Simulation summary

| Formula | Case | Theory | Remark | Energy of mixing from InSb3Se3Te3 and InSb3Se3S3 as such sheets [meV/atom] |
|---|---|---|---|---|
| InSb3Se3TeS2 | atomically thin sheet | HSEsol | doubtful: it includes the strain energy of another functional's geometry | 29.64 |